## Co5Ir (P4/mmm)
MACE-MPA-0 (machine-learned potential) results
volume: 11.7 Å^3/atom

## Mg2CdHgTe4 (I-4), -1.5% biaxial strain in the (001) plane
HSE06 hybrid DFT results
volume: 34.1 Å^3/atom